{"compound": "TiPd2O6(100) surface", "space_group": "Cmmm", "method": "DFT (r2SCAN)", "work function [eV]": 7.17}
{"compound": "PbMgNa2(311) surface", "space_group": "Cmcm", "method": "DFT (r2SCAN)", "work function [eV]": 3.29}
{"compound": "Al2CoMn5Ta4(010) surface", "space_group": "Amm2", "method": "DFT (r2SCAN)", "work function [eV]": 4.12}
{"compound": "WTi(210) surface", "space_group": "Fd-3m", "method": "r2SCAN+rVV10", "work function [eV]": 4.09}
{"compound": "Nb6BiSb", "space_group": "Fmmm", "system": "(351) surface", "method": "DFT (r2SCAN)", "work function [eV]": 3.90}
{"compound": "Pb3NbZr8C6(11-20) surface", "space_group": "P63/mcm", "method": "DFT (r2SCAN)", "work function [eV]": 3.44}
{"compound": "BaLi2Ge(011) surface", "space_group": "Pmmn", "method": "DFT (r2SCAN)", "work function [eV]": 1.79}
{"compound": "Sn2Ru4TaLu(113) surface", "space_group": "P4/mmm", "method": "DFT (r2SCAN)", "work function [eV]": 4.16}
{"compound": "GaMn3NbHf(11-20) surface", "space_group": "P63mc", "method": "DFT (r2SCAN)", "work function [eV]": 4.01}
{"compound": "MnMoNbB2(101) surface", "space_group": "P4/mbm", "method": "DFT (r2SCAN)", "work function [eV]": 4.44}
{"compound": "Co9NaSi4(100) surface", "space_group": "I4/mcm", "method": "DFT (r2SCAN)", "work function [eV]": 3.95}
{"compound": "Mn11V3Nb4(109) surface", "space_group": "P4/mmm", "method": "DFT (r2SCAN)", "work function [eV]": 4.47}